Computed values

When ZrO2:Be (Pca2₁, 3.12% cation-site substitution, 1.56% of O sites vacant for charge balance) (film constrained in plane to the (001) net of the polar phase, biaxially strained by 0%, own lowest-energy orientation, alloy modeled by one Zr31BeO63 SQS) is calculated with r2SCAN+rVV10 (remark: not checked against measurements), the short lattice constant of the pseudocubic cell is 5.076 angstrom, the intermediate-length cell edge in the pseudocubic setting is 5.077 angstrom and the long-axis lattice parameter of the pseudocubic cell is 5.270 angstrom.

When Rh migration by the vacancy mechanism in V2AlC [P63/mmc] (on Al's site, paired with a vacancy of Al) is calculated with DFT (r2SCAN), the Rh magnetic moment in the lowest-energy configuration is 0 μ_B, the relaxation volume Ω_rel of the lowest-energy state is -0.1 Å^3, the closest Rh-V contact in the lowest-energy structure is 2.73 angstrom and the closest Rh-Al contact in the lowest-energy structure is 2.78 angstrom.